Computed values

Q: What does PBE0@PBE give for SnGeSi6 (Cm) (+0.8% biaxial strain in the (010) plane)?
A: The theoretical E$_g$^dir is 1.822 eV.

Task: estimate the PBE+D3(BJ) result for hexagonal TaMoP2Cl2 (P-6m2, hexagonal) (P = 4 GPa).
Answer: cell length a 3.051 Å, c lattice constant 12.20 Å, D$_{calc}$ 6.917 g/cm³, average nearest-neighbor distance ⟨d$_{NN}$⟩ 2.472 Å, shortest center-to-vertex distance in the P coordination polyhedron 2.441 Å and longest P–X distance (X = first-shell neighbor) 2.441 Å

Q: What does GGA-PBE give for Ni$_6$PtFe (Pmm2)?
A: The net magnetic moment μ is 0.88 Bohr magnetons per atom.

Q: What does GGA-PBE give for Fe$_4$Cr$_2$HoAs$_6$ (Cmcm)?
A: The V/N is 14.8 Å3/atom.

Task: estimate the PET-OMat-S (machine-learned potential) result for AsGa$_3$N$_4$ (P3m1).
Answer: lowest q = 0 optical phonon frequency ν$_{opt}$ (minus sign if imaginary) 48.86 1/cm

Q: What does HSE03 give for a 2D sheet of ScBCO?
A: The theoretical E$_g$^dir is 1.001 eV.

Q: What does MACE-MPA-0 (machine-learned potential) give for Nb$_4$HfN$_5$ (I4/mmm)?
A: The E$_{form}$ is -1.16 eV atom⁻¹.

Task: estimate the GLLB-SC result for Li2AsPS6 (Cm) (+2% biaxial strain in the (100) plane).
Answer: electron effective mass m* 2.45 mₑ

Task: estimate the GGA-PBEsol result for Cs2CuInCl6 (Fm-3m) (remark: doubtful).
Answer: N(E) within ~0.2 eV of E$_F$ 0.096 states/eV per atom

Task: estimate the GGA-PBEsol result for Cr3Nb3C4 (P-3m1) (at 5 GPa) (remark: doubtful).
Answer: N(E) within ~0.2 eV of E$_F$ 0.940 states/eV per atom

Task: estimate the GGA-PBEsol result for ScTaO4 (P21).
Answer: V/N 10.8 Å3/atom

Task: estimate the GGA-PBEsol result for V$_3$As$_2$Se$_3$ (P$\bar{6}$2m) (remark: not the ground state).
Answer: V/N 17.0 Å3/atom

Q: What does SevenNet-0+D3(BJ) (machine-learned potential) give for Ca3Ga2O5Cl2 (I4/mmm) (-1% uniaxial strain along [110])?
A: The V/N is 14.0 Å3/atom.

Q: What does GGA-PBEsol give for β-germanium(IV) nitride (starting from the P63/m structure)?
A: The V/N is 12.4 Å3/atom.

Task: estimate the MS2 result for Mn4CuMgO8 (F-43m).
Answer: maximum site-projected spin moment 1.996 Bohr magnetons

Q: What does LDA give for a 2D sheet of HfO$_2$ (hafnium dioxide)?
A: The hole conductivity effective mass (directional harmonic mean) is 1.562 mₑ.

Q: What does HSE06@PBE give for MgZn2SeTe2 (Cm)?
A: The theoretical bandgap is 1.76 eV.

Q: What does r²SCAN give for In$_4$NPAs$_2$ (R3m)?
A: The V/N is 24.4 Å3/atom.

Q: What does PET-OMat-S (machine-learned potential) give for MnPt$_2$Fe (P4/mmm) (remark: not the ground state)?
A: The V/N is 12.9 Å3/atom.

Task: estimate the SevenNet-l3i5 (machine-learned potential) result for TiZrSr$_2$O$_6$ (P4mm).
Answer: structural energy difference relative to the Pmm2 form 4.49 meV per atom

Q: What does HSE06@PBE give for GeSn3O4 (Cm)?
A: The theoretical E$_g$^dir is 2.640 eV.

Task: estimate the GGA-PBE result for AlCuFe$_2$ (Pmmm).
Answer: N(E) within ~0.2 eV of E$_F$ 0.557 states/eV per atom, Fermi-surface average of v$_F$ 3.697 10⁵ m/s, spin polarisation near the Fermi level -29.81 % and maximum site-projected spin moment 2.191 Bohr magnetons

Task: estimate the r²SCAN result for MnPd$_2$O$_4$ (I4$_1$/amd).
Answer: maximum site-projected spin moment 4.300 Bohr magnetons

Task: estimate the rSCAN result for PbSi$_2$Ge$_3$ (I$\bar{4}$m2) (ordered, space group I$\bar{4}$m2).
Answer: N(E) within ~0.4 eV of E$_F$ 0.087 states/eV per atom

Q: What does MACE-MPA-0 (machine-learned potential) give for CuW$_2$Ti$_2$ (Cm) (uniaxial strain ∥ [010]: -1%)?
A: The V/N is 15.4 Å3/atom.

Task: estimate the PET-OMat-S (machine-learned potential) result for ZnSn$_2$Pb$_3$S$_6$ (P4mm) (pressurized to 0.5 GPa).
Answer: V/N 25.0 Å3/atom

Q: What does SevenNet-0 (machine-learned potential) give for Sr$_2$TeO$_5$ (C2/c)?
A: The lowest q = 0 optical phonon frequency ν$_{opt}$ (minus sign if imaginary) is 54.05 1/cm.

Q: What does LDA give for TaLi$_7$O$_6$ (R3)?
A: The cell length a is 5.435 Å, the c lattice constant is 14.39 Å, the D$_{calc}$ is 4.404 g/cm³, the average nearest-neighbor distance ⟨d$_{NN}$⟩ is 1.884 Å, the shortest center-to-vertex distance in the Li coordination polyhedron is 1.825 Å and the longest Li–X distance (X = first-shell neighbor) is 2.047 Å.

Task: estimate the WC result for GdPd2P2 (I4/mmm) (on the lattice of CaPd2P2).
Answer: net magnetic moment μ 1.38 Bohr magnetons per atom

Task: estimate the HSEsol result for SnSSe (P3m1) (in the unit cell of GeSSe).
Answer: theoretical E$_g$^dir 2.069 eV

Task: estimate the GGA-PBE result for a 2D sheet of Mo$_2$NbS$_3$Se$_3$.
Answer: cell length a 3.322 Å, unit-cell parameter b 17.20 Å, average nearest-neighbor distance ⟨d$_{NN}$⟩ 2.462 Å, thickness between the outermost atoms 3.491 Å, shortest center-to-vertex distance in the S coordination polyhedron 2.399 Å and longest S–X distance (X = first-shell neighbor) 2.467 Å

Q: What does GGA-PBE give for TiZrHf$_2$O$_8$ (Pm)?
A: The theoretical E$_g$^dir is 3.078 eV.